First-principles data

Compound; Symmetry; Case; Theory; Electron affinity χ [eV]
Lu2S2Te; #71; (010) facet, 5.2 Å thick; DFT (PBEsol); 3.35